Computed values

Within DFT-HSE06, a carbon-for-oxygen substitution in baddeleyite (zirconium(IV) oxide) (charge +1, spin 1/2, on the O site with 3 Zr at a mean 2.09 Å, about C1 symmetry, nucleus: Zr with 6 O at 2.05 to 2.30 Å and 1 C at 2.50 Å, 2.5 Å from the atom with the most spin) (remark: this charge is never the stable one; the isotropic part is numerically unsure by about 3 MHz; the isotropic part lacks core polarization) is found to have an isotropic ⁹¹Zr hyperfine coupling a of -59.0 MHz.